First-principles data

low-density amorphous structure of InGaZnO4 at 5.53 grams per cubic centimetre, O atom (bonded to 1 Ga and 2 Zn at 1.79 to 1.99 Å), non-defective cell, melt-quench realization 3 | r2SCAN with semicore states (remark: such values missed their lab check; a learned potential made the glass) | electric quadrupole coupling constant C_Q of the O-17 nucleus: 4.90 MHz